Relaxed structures from a DFT study of O on N's site next to interstitial H in BN (P63/mmc); at the measured lattice

They can include metastable forms, forms that only their symmetry keeps from distorting, and reference structures, such as a clean host or a free molecule. Many lattices were held, and may come from another functional. Learned potentials proposed many of the starting structures, and made any amorphous part.

A supercell with the defect (48 B, 1 H, 47 N and 1 O atoms), relaxed in r2SCAN:
97
Lattice="7.512 0 6.661 -7.512 0 6.661 0 -8.6741 -6.661" pbc="T T T"
N -1.223 -7.957 -5.008
B 0.03 -7.234 -5.015
N -1.273 -5.047 -1.994
B -0.023 -5.768 -1.856
N -2.519 -7.215 -1.758
N -0.017 -7.215 -1.773
B -2.518 -5.769 -1.843
N 1.233 -5.05 -1.773
N -0.018 -2.883 -1.765
B -3.77 -7.939 -1.688
B -1.268 -7.939 -1.741
B 1.234 -7.938 -1.706
B 3.74 -7.941 -1.66
N 2.488 -7.217 -1.683
B 2.485 -5.771 -1.707
H -0.905 -5.251 0.203
B -1.257 -5.047 1.322
N 5.038 -5.787 1.626
B -6.231 -5.065 1.65
N -6.233 -7.96 1.67
N -3.729 -7.959 1.71
N 3.789 -7.958 1.685
N -1.208 -7.931 1.737
B -4.981 -7.234 1.689
B -2.484 -7.214 1.721
B 2.549 -7.241 1.739
B 5.043 -7.233 1.652
N -4.985 -5.79 1.692
N -2.489 -5.791 1.709
N 2.541 -5.794 1.75
B -3.725 -5.071 1.704
B 3.796 -5.062 1.67
N -3.731 -3.619 1.675
N -1.229 -3.611 1.713
N 1.267 -3.645 1.739
N 3.783 -3.619 1.659
B -2.47 -2.9 1.714
B 0.006 -2.903 1.725
B 2.526 -2.906 1.689
N 0.028 -1.455 1.713
N 2.529 -1.46 1.682
N -2.476 -1.449 1.713
B -1.223 -0.73 1.694
B 1.278 -0.732 1.69
N 1.291 -7.958 1.767
B 0.053 -7.256 1.837
B 1.314 -5.074 1.832
O 0.105 -5.831 2.004
B 6.242 -3.608 4.811
N 3.742 -5.049 4.908
B -6.278 -3.605 4.918
B 3.74 -3.604 4.929
N 4.993 -2.882 4.898
B -1.27 -7.943 5.014
B 1.237 -7.943 5.016
N -2.52 -7.219 5.016
N -0.015 -7.219 5.02
N 2.489 -7.218 4.995
B -2.52 -5.772 5.013
B -0.018 -5.771 5.029
B 2.491 -5.772 4.981
N -3.774 -5.05 4.999
N -1.268 -5.05 5.034
N 1.238 -5.049 5.011
B -3.773 -3.604 4.997
B -1.269 -3.605 5.016
B 1.236 -3.602 5.009
N -5.025 -2.882 4.982
N -2.52 -2.881 5.013
N -0.015 -2.88 5.017
N 2.489 -2.88 4.986
B -5.024 -1.436 4.998
B -2.52 -1.435 4.998
B -0.017 -1.434 4.998
B 2.487 -1.435 4.996
B 4.992 -1.438 4.966
N -3.771 -0.711 5
N -1.267 -0.71 4.984
N 1.236 -0.71 4.996
N 3.741 -0.713 4.998
N 0.028 -5.788 8.282
B -1.22 -5.062 8.279
N -1.224 -3.615 8.276
N 1.278 -3.618 8.303
B -2.473 -2.889 8.299
B 0.03 -2.894 8.297
B 2.537 -2.901 8.323
N 2.534 -1.451 8.338
N -2.471 -1.441 8.32
N 0.03 -1.444 8.328
B -3.73 -0.728 8.345
B -1.217 -0.715 8.343
B 1.287 -0.736 8.359
B 3.789 -0.732 8.353
B -0.018 -1.439 11.629
N -1.268 -0.714 11.646
N 1.236 -0.714 11.664

A supercell with the defect (48 B, 1 H, 47 N and 1 O atoms), relaxed in HSE06:
97
Lattice="7.512 0 6.661 -7.512 0 6.661 0 -8.6741 -6.661" pbc="T T T"
N -1.223 -7.956 -5.002
B 0.03 -7.234 -5.008
N -1.271 -5.048 -1.981
N -2.518 -7.216 -1.756
N -0.016 -7.215 -1.764
B -2.517 -5.77 -1.838
B -0.022 -5.769 -1.844
N 1.234 -5.051 -1.763
N -0.017 -2.884 -1.761
B -3.769 -7.94 -1.692
B -1.268 -7.94 -1.737
B 1.235 -7.939 -1.704
B 3.741 -7.942 -1.663
N 2.489 -7.218 -1.681
B 2.486 -5.772 -1.703
H -0.935 -5.233 0.198
B -1.253 -5.05 1.33
N 5.037 -5.787 1.635
N -6.233 -7.96 1.673
N -3.73 -7.96 1.71
N 3.788 -7.957 1.686
N -1.209 -7.932 1.73
B -4.981 -7.234 1.691
B -2.485 -7.214 1.722
B 2.548 -7.24 1.732
B 5.042 -7.233 1.658
N -4.985 -5.79 1.696
N -2.489 -5.793 1.717
N 2.539 -5.793 1.742
B -6.231 -5.065 1.657
B -3.724 -5.072 1.71
B 3.795 -5.061 1.673
N -3.73 -3.62 1.682
N -1.228 -3.609 1.721
N 1.267 -3.644 1.731
N 3.783 -3.619 1.662
B -2.469 -2.9 1.719
B 0.005 -2.901 1.725
B 2.526 -2.906 1.687
N 0.027 -1.453 1.712
N 2.528 -1.46 1.681
N -2.476 -1.448 1.715
B -1.224 -0.729 1.696
B 1.277 -0.731 1.69
N 1.29 -7.957 1.756
B 0.051 -7.256 1.82
B 1.312 -5.072 1.816
O 0.101 -5.829 1.969
B 6.243 -3.608 4.818
N 3.742 -5.05 4.907
B -6.277 -3.605 4.922
B 3.741 -3.604 4.929
N 4.994 -2.882 4.9
B -1.269 -7.943 5.009
B 1.238 -7.943 5.009
N -2.519 -7.219 5.013
N -0.014 -7.219 5.013
N 2.49 -7.219 4.989
B -2.519 -5.772 5.011
B -0.017 -5.772 5.023
B 2.492 -5.772 4.975
N -3.773 -5.05 4.999
N -1.267 -5.05 5.03
N 1.239 -5.05 5.002
B -3.772 -3.605 4.996
B -1.268 -3.605 5.013
B 1.237 -3.603 5.003
N -5.024 -2.882 4.982
N -2.519 -2.881 5.011
N -0.014 -2.881 5.013
N 2.49 -2.881 4.982
B -5.023 -1.437 4.995
B -2.519 -1.436 4.996
B -0.016 -1.435 4.995
B 2.488 -1.435 4.993
B 4.993 -1.438 4.964
N -3.77 -0.712 4.997
N -1.266 -0.711 4.983
N 1.237 -0.711 4.994
N 3.742 -0.714 4.995
N 0.028 -5.788 8.293
B -1.221 -5.062 8.29
N -1.225 -3.615 8.285
N 1.279 -3.618 8.31
B -2.473 -2.889 8.305
B 0.03 -2.895 8.303
B 2.537 -2.901 8.328
N 2.534 -1.451 8.34
N -2.471 -1.442 8.322
N 0.03 -1.444 8.329
B -3.73 -0.728 8.345
B -1.218 -0.715 8.342
B 1.286 -0.736 8.357
B 3.789 -0.732 8.354
B -0.016 -1.439 11.627
N -1.267 -0.715 11.643
N 1.237 -0.715 11.659

A supercell with the defect (48 B, 1 H, 47 N and 1 O atoms), relaxed in PBEsol:
97
Lattice="7.512 0 6.661 -7.512 0 6.661 0 -8.6741 -6.661" pbc="T T T"
N -1.217 -7.957 -5.002
B 0.036 -7.234 -5.01
N -1.28 -5.047 -2.006
B -2.525 -5.769 -1.857
B -0.03 -5.768 -1.866
B -1.275 -7.939 -1.751
N -2.525 -7.215 -1.77
N -0.023 -7.214 -1.785
N 1.227 -5.05 -1.785
N -0.024 -2.883 -1.779
B -3.776 -7.939 -1.694
B 1.227 -7.938 -1.714
B 3.733 -7.941 -1.662
N 2.481 -7.217 -1.689
B 2.478 -5.771 -1.714
H -0.902 -5.245 0.18
B -1.229 -5.06 1.329
N 5.043 -5.787 1.63
N -6.227 -7.96 1.676
N -3.723 -7.96 1.717
N 3.794 -7.958 1.695
N -1.204 -7.934 1.74
B -4.974 -7.234 1.695
B -2.478 -7.215 1.727
B 5.048 -7.234 1.659
N -4.976 -5.79 1.696
N -2.475 -5.793 1.709
B -6.223 -5.066 1.651
B -3.713 -5.072 1.705
B 3.8 -5.062 1.679
N -3.722 -3.621 1.674
N -1.218 -3.616 1.717
N 1.274 -3.643 1.745
N 3.789 -3.619 1.665
B -2.46 -2.904 1.718
B 0.013 -2.902 1.735
B 2.532 -2.906 1.695
N -2.469 -1.451 1.722
N 0.034 -1.454 1.724
N 2.535 -1.46 1.688
B -1.217 -0.73 1.703
B 1.284 -0.732 1.699
N 1.295 -7.956 1.78
B 0.054 -7.255 1.841
B 2.553 -7.24 1.753
N 2.543 -5.793 1.763
B 1.316 -5.071 1.837
O 0.095 -5.823 1.993
B 6.235 -3.607 4.795
N 3.735 -5.049 4.895
B -6.285 -3.604 4.906
B 3.733 -3.603 4.919
N 4.986 -2.882 4.884
B -1.276 -7.943 5.016
B 1.23 -7.943 5.015
N -2.526 -7.218 5.019
N -0.022 -7.219 5.022
N 2.483 -7.218 4.992
B -2.527 -5.772 5.018
B -0.025 -5.771 5.035
B 2.484 -5.772 4.976
N -3.78 -5.049 4.999
N -1.274 -5.049 5.042
N 1.231 -5.049 5.011
B -3.78 -3.604 4.997
B -1.275 -3.604 5.022
B 1.229 -3.602 5.009
N -5.032 -2.881 4.977
N -2.527 -2.88 5.016
N -0.022 -2.88 5.02
N 2.482 -2.88 4.983
B -5.03 -1.436 4.995
B -2.526 -1.435 4.998
B -0.023 -1.434 4.997
B 2.481 -1.434 4.993
B 4.985 -1.438 4.958
N -3.778 -0.711 4.998
N -1.274 -0.71 4.981
N 1.229 -0.71 4.992
N 3.734 -0.713 4.995
N 0.035 -5.788 8.284
B -1.214 -5.063 8.281
N -1.218 -3.615 8.276
N 1.286 -3.618 8.302
B -2.467 -2.89 8.301
B 0.037 -2.895 8.297
B 2.545 -2.901 8.324
N 2.54 -1.451 8.344
N -2.465 -1.443 8.322
N 0.036 -1.445 8.33
B -3.723 -0.729 8.35
B -1.211 -0.716 8.345
B 1.292 -0.735 8.367
B 3.796 -0.733 8.362
B -0.024 -1.439 11.621
N -1.274 -0.714 11.642
N 1.229 -0.714 11.661

A supercell with the defect (48 B, 1 H, 47 N and 1 O atoms), relaxed in RPBE:
97
Lattice="7.512 0 6.661 -7.512 0 6.661 0 -8.6741 -6.661" pbc="T T T"
N -1.216 -7.956 -5.012
B 0.037 -7.233 -5.018
N -1.28 -5.047 -2.009
B -0.031 -5.769 -1.855
N -2.526 -7.215 -1.757
N -0.024 -7.215 -1.767
B -2.526 -5.77 -1.849
N 1.226 -5.05 -1.77
N -0.025 -2.884 -1.766
B -3.777 -7.94 -1.68
B -1.276 -7.939 -1.737
B 1.226 -7.938 -1.695
N 2.48 -7.218 -1.669
B 2.477 -5.772 -1.699
B 3.732 -7.942 -1.649
H -0.886 -5.255 0.187
B -1.233 -5.057 1.312
B 5.049 -7.233 1.645
N 5.044 -5.787 1.612
B -6.223 -5.065 1.644
N 3.79 -3.618 1.648
N -6.226 -7.959 1.67
N -3.722 -7.959 1.71
N 3.795 -7.957 1.68
N -1.203 -7.932 1.732
B -4.973 -7.233 1.689
B -2.477 -7.214 1.717
B 2.554 -7.24 1.737
N -4.976 -5.789 1.69
N -2.476 -5.791 1.697
N 2.545 -5.793 1.745
B -3.714 -5.07 1.694
B 3.801 -5.061 1.66
N -3.722 -3.619 1.663
N -1.219 -3.614 1.702
N 1.274 -3.643 1.733
B -2.46 -2.903 1.704
B 0.013 -2.901 1.721
B 2.533 -2.905 1.682
N 0.034 -1.453 1.714
N 2.536 -1.459 1.679
N -2.468 -1.45 1.71
B -1.217 -0.729 1.692
B 1.285 -0.731 1.691
N 1.296 -7.956 1.768
B 0.056 -7.255 1.838
B 1.318 -5.07 1.831
O 0.099 -5.823 2.012
B 6.234 -3.608 4.803
N 3.734 -5.05 4.908
B -6.286 -3.605 4.92
B 3.733 -3.604 4.931
N 4.985 -2.882 4.895
B -1.277 -7.943 5.024
B 1.229 -7.943 5.03
N -2.527 -7.219 5.025
N -0.023 -7.219 5.033
N 2.482 -7.219 5.008
B -2.528 -5.772 5.02
B -0.025 -5.772 5.04
B 2.484 -5.772 4.99
N -3.781 -5.05 5.005
N -1.275 -5.05 5.039
N 1.231 -5.05 5.022
B -3.78 -3.605 5.002
B -1.276 -3.605 5.02
B 1.229 -3.603 5.017
N -5.033 -2.882 4.989
N -2.528 -2.881 5.016
N -0.023 -2.881 5.022
N 2.482 -2.881 4.994
B -5.031 -1.437 5.008
B -2.527 -1.436 5.004
B -0.024 -1.435 5.006
B 2.48 -1.435 5.007
B 4.984 -1.439 4.971
N -3.778 -0.712 5.01
N -1.275 -0.71 4.991
N 1.228 -0.71 5.008
N 3.734 -0.714 5.009
N 6.237 -0.715 4.993
N 0.035 -5.787 8.275
B -1.213 -5.062 8.268
N -1.217 -3.614 8.262
N 1.286 -3.617 8.294
B -2.466 -2.889 8.287
B 0.037 -2.894 8.286
B 2.545 -2.9 8.314
N 2.541 -1.45 8.332
N -2.464 -1.441 8.31
N 0.037 -1.443 8.319
B -3.723 -0.728 8.341
B -1.211 -0.714 8.335
B 3.796 -0.732 8.349
B 1.293 -0.735 8.355
B -0.025 -1.44 11.635
N 1.228 -0.715 11.677
